ordered Mg₀.₂₅Zn₀.₇₅O [#25], external pressure of 10 GPa | DFT-PBEsol | longest Mg bond length in the first coordination shell: 1.926 Å | volumetric strain: -6.094 %
SrMgHfZrO₆ [#25] | DFT-PBEsol | longest Mg bond length in the first coordination shell: 2.077 Å
protoenstatite (magnesium metasilicate), -1.5% equibiaxial strain in (010) | DFT (LDA) | longest Mg bond length in the first coordination shell: 2.256 Å | perpendicular strain ε⊥ along the (010) normal: 1.520 %
ordered Mg₀.₄Zn₀.₆O [#44], +1.5% equibiaxial strain in (010) | DFT-r2SCAN | longest Mg bond length in the first coordination shell: 1.978 Å | perpendicular strain ε⊥ along the (010) normal: -1.281 %